Calculated properties

Within r2SCAN on HSE06 geometries, platinum on the silicon site (Pt_Si) in β-silicon nitride (P6₃/m, hexagonal) (charge -3, spin 1/2, about C1 symmetry, nucleus: N with 2 Si at 1.64 to 1.67 Å and 1 Pt at 2.00 Å, 2.0 Å from the atom with the most spin) (remark: in a test radical the isotropic part was over 25% off the all-electron value) is found to have an isotropic ¹⁴N hfcc of 3.59 MHz and a dipolar hyperfine coupling T of ¹⁴N (A∥ = A_iso + 2T) of 1.79 MHz.
A defect pair of a nitrogen vacancy and carbon on the nitrogen site (V_N–C_N) in orthorhombic Si₂N₂O (disilicon dinitride oxide) (Cmc2₁, orthorhombic) (charge -1, spin 1/2, about C1 symmetry, nucleus: N with 3 Si at 1.70 to 1.75 Å, 1.75 Å from the atom with the most spin) was studied in r2SCAN on HSE06 geometries (remark: in a test radical the isotropic part was over 25% off the all-electron value), where its isotropic ¹⁴N hfcc equals 27.8 MHz and its dipolar hyperfine coupling T of ¹⁴N (A∥ = A_iso + 2T) equals 2.38 MHz.
A defect pair of the hydrogen interstitial and an aluminum vacancy (Hᵢ–V_Al) in AlN (aluminum nitride) (charge 0, spin 1, about Cs symmetry, nucleus: N with 3 Al at 1.83 to 1.84 Å, 3.35 Å from the atom with the most spin) was studied in DD-PBE0 on HSE06 geometries, where its isotropic ¹⁴N hfcc equals 9.73 MHz, its dipolar hyperfine coupling T of ¹⁴N (A∥ = A_iso + 2T) equals 5.60 MHz, its e²Qq/h (¹⁴N) equals 1.42 MHz and its N↑ − N↓ in the atom's Voronoi cell equals 0.235 electrons.
Within DD-PBE0 on HSE06 geometries, a defect pair of a nitrogen vacancy and a gallium vacancy (V_N–V_Ga) in GaN (gallium nitride) (charge +3, spin 3/2, about Cs symmetry, nucleus: N with 3 Ga at 1.93 to 1.94 Å, with the most spin, mean of 3 alike) (remark: a state with opposed spins is lower; the ground state is unsure) is found to have an isotropic ¹⁴N hfcc of 10.2 MHz, a dipolar hyperfine coupling T of ¹⁴N (A∥ = A_iso + 2T) of 12.8 MHz, an e²Qq/h (¹⁴N) of 4.42 MHz and a N↑ − N↓ in the atom's Voronoi cell of 0.861 electrons.